DFT results

TASK run on near-interfacial V_O defect with one H atom added, a-La2O3 on a-SiO2, 1.6 Å into the amorphous SiO2 from interface 1 (remark: one site in one model; a metastable level in HSE06; the passivant doesn't stay bonded at the defect; its depth differs with its charge; the same calculation in HSE06 missed its lab check) finished: (+1/0) charge transition level above the a-La2O3 VBM = 3.87 eV